Calculated properties

We ran r²SCAN+rVV10 on a shorted capacitor of polar (Pca21) Hf0.5Zr0.5O2 (001) between Ti-ended TiN(111) electrodes (8 cation planes thick, ordered alloy, rock-salt TiN strained to fit the film, abrupt single-domain model, polarization counted from cubic fluorite, with 1/6 O removed for each outermost cation at its top interface, polarized away from the top interface, at the interface that the polarization points toward) (remark: not checked against measurements; the film became distorted at an interface; the film reconstructed here) and found that its area-normalised count of contacts from film zirconium to electrode titanium is 13.9 per nm², its minimum Zr(film)–Ti(electrode) interatomic distance d_min is 2.89 Å and its average Zr(film)–Ti(electrode) contact distance is 3.37 Å.